Calculated properties

## GaFeMn₂ [No. 216]
GGA-PBEsol results
remark: doubtful
bulk modulus: 186 GPa

## LaCs₃I₆ [No. 84], potassium at the cesium position (next to 2 Cs and 8 I), 1 in 12
HSE results
calculated widest gap near the Fermi level: 4.343 eV
calculated gap between filled and empty levels: 4.343 eV

## ordered Ta₀.₂₅Nb₀.₇₅Mo [No. 47], neutral vacant molybdenum site (next to 4 Nb and 4 Ta), 32-atom cell
r²SCAN results
density of states within about 0.4 eV of the Fermi level: 0.768 states/eV per atom

## Pt₁₂W [No. 204], neutral interstitial hydrogen atom, 26-atom cell, W-rich
WC results
remark: doubtful: it includes the strain energy of another functional's geometry
formation energy: -0.20 eV